Computed values

* adsorbate-free Cu (110) facet, surface Cu atom (bonded to 11 Cu, and to Co of the adsorbate; 1.2 Å below the adsorbate-free surface's top heavy atom) beside the adsorbed product of the step CoCp(CO)2 → Co(C5H5)(CO)* + CO*, adsorbed at an areal density of 0.93/nm²: r2SCAN+rVV10 (remark: the product may have lower forms) shortest bond length Cu-Cu 2.45 Å, longest bond length Cu-Cu 2.54 Å, bond length Cu-Co (to the adsorbate) 2.70 Å